Calculated properties

## wurtzite-stannite CZGeS in #31, Ir-for-Zn substitution (Ir_Zn), 1-in-4 replacement
r²SCAN+D3(BJ)-ATM results
cell spin magnetic moment: 1 Bohr magnetons
highest spin magnetic moment among all atomic sites: 0.453 Bohr magnetons